crystal & symmetry & system & theory & surface formation energy [J/m²] \\
\hline
WMo2O6 & P42/mnm & (110) surface & r²SCAN & 1.14 \\
LaAgOSe & P4/nmm & (101) surface & r²SCAN & 0.80 \\
copper(II) hexafluorotitanate & P-1 & (0 1 0) surface & r2SCAN+rVV10 & 0.32 \\
scandium zirconium silicide (ScZr2Si2) & P4/mbm & (1 1 1) surface & r2SCAN+rVV10 & 2.12 \\
AlGe2O7Sm & P2_1/c & (1 0 -4) surface & r²SCAN & 1.15 \\
sodium bisulfide & P2_1/m & (0 0 1) surface & r2SCAN+rVV10 & 0.22 \\
K2Pb2Te3 & Pnma & (011) surface & r2SCAN+rVV10 & 0.33 \\
Y7Pd8PtBi8 intermetallic & R3m & (01-12) surface & r²SCAN & 0.90 \\
scandium nickel germanide (Sc6Ni2Ge) & Immm & (2 1 1) surface, no spin & r²SCAN & 1.39 \\
calcium rhodium silicide (CaRh2Si) & P6_3/mmc & (10-10) surface & r²SCAN & 1.58 \\
Fe6Ge2B & P-62m & (11-21) surface & r²SCAN & 1.73 \\
CaGeN2 & I-42d & (3 0 1) surface & r²SCAN & 1.65 \\